DFT results

crystal  symmetry  case  method  remark  shortest Ca–N bond length, q = +2 [Å]  off-center displacement of Ca (charge state +2) [Å]  shortest Ca–N bond length, q = 0 [Å]  off-center displacement of Ca (charge state 0) [Å]  shortest Ca–N bond length, q = -1 [Å]  off-center displacement of Ca (charge state -1) [Å]
Al7BN8  Cm  Ca_Al defect, an ordered alloy, on the 4b site with 4 N neighbours at a mean 1.90 Å  r²SCAN  this charge state isn't settled  2.18  0.91  2.15  0.16  2.17  0.06